{"formula": "full-Heusler HfPd₂Sn", "xc": "BEEF-vdW", "near-Fermi-level density of states (DOS, window half-width ≈ 0.2 eV) [states/eV per atom]": 0.409, "⟨vF⟩ [10⁵ m/s]": 5.180, "elastic stiffness c11 [GPa]": 139.2, "elastic stiffness c12 [GPa]": 141.8, "elastic stiffness c44 [GPa]": 65.07}
{"formula": "Nb2IrPt5", "sg": "I4/mmm", "case": "-2% uniaxial strain along [100]", "xc": "PET-OMat-S (machine-learned potential)", "remark": "without LO-TO splitting", "maximum zone-center phonon frequency (no LO-TO splitting) [cm^-1]": 178}
{"formula": "Co6In2CN", "sg": "Fm-3m", "xc": "WC", "net magnetic moment μ [μB/atom]": 0.46}
{"formula": "Ca₂Sc₃GaTe₈", "sg": "Pm, monoclinic", "xc": "DFT (r2SCAN)", "remark": "doubtful", "mean clamped-ion dielectric constant": 8.398, "directionally averaged long-wavelength refractive index": 2.898}